compound & space group & case & functional & remark & result \\
\hline
(CH$_{3}$)$_{3}$CNH$_{2}$ on CO/Rh(111) at a precoverage of 7.9 CO/nm² & - & simulation cell of 1.01 nm² in the surface plane & optB88-vdW//rev-vdW-DF2 & the same calculation in rev-vdW-DF2 missed its lab check on clean surfaces & ΔE$_{ads}$ (negative for stable adsorption) -1.86 eV; ΔE$_{ads}$ relative to the clean surface (positive = weaker adsorption) -0.35 eV \\
MgO & Fm-3m & Ni on Mg's site, charge +2, atom: Mg with 6 O at 2.04 to 2.35 Å, 4.3 Å from the defect & r2SCAN & - & Mg Bader charge q (ground state) 1.67 e; change in Mg Bader charge relative to the perfect crystal 0.00 e \\
α-Al$_{2}$O$_{3}$ & R-3c, rhombohedral & (Ga$_\text{Al}$ + Cu$_\text{i}$) complex, charge 0, spin 1/2, about C3 symmetry, nucleus: O with 4 Al at 1.81 to 1.99 Å, 4.33 Å from the atom with the most spin, mean of 3 alike & HSE06 & this charge is never the stable one & ¹⁷O A$_{iso}$ -6.92 MHz; electron–nuclear dipolar coupling constant T for ¹⁷O (A∥ = A$_{iso}$ + 2T) -0.71 MHz; N↑ − N↓ in the atom's Voronoi cell 0.005 electrons; s-projected spin magnetization within the atom's PAW sphere 0.001 electrons; N$_{p}$↑ − N$_{p}$↓ in the atom's PAW sphere 0.003 electrons \\
F-covered AlN(0001), 3 F per 4 top-layer Al & - & etch step *AlF2 + *N + HF(g) + H2O(g) → *AlF2-F + *N-H + H2O(g) (HF splitting its H-F bond over AlF2 and N, with H2O as the proton's relay), periodic slab with a lateral area of 1.00 nm² & RPBE//r2SCAN+rVV10 & not checked against measurements; other bonds change too; the polar slab has an unscreened field; the product isn't quite the equation's & ΣE(isolated products) − ΣE(isolated reactants) 0.46 eV; reaction energy before product desorption (relative to isolated reactants) -1.30 eV; energy required to desorb the volatile reaction product 1.76 eV \\